clean Pt(111) surface, surface Pt atom (bonded to 9 Pt, and to Cl of the adsorbate; level with the adsorbate-free surface's top heavy atom; one of 3 alike) beside reacted Si2Cl6 (split into Cl3Si (on Pt), Cl2Si (on Pt) and Cl (on Pt)), coverage 0.94 per nm²
functional: RPBE ΔSCF on r2SCAN+rVV10 geometries
remark: its lab check passed, but had no case like this; other products may be lower
core-level Pt 4f7/2 binding energy (from the Fermi level, calibrated to one measured line): 70.96 eV
core-level Pt 4f7/2 binding-energy shift (relative to the substrate's own line): -0.11 eV